InSiTe3 (space group P-31m) | HISS+SOC | theoretical energy gap: 0.97 eV
iron palladium (FePd) (space group I4₁/amd, no. 141) | MEAM (force field) | C44: 49.58 GPa | ν_VRH: 0.389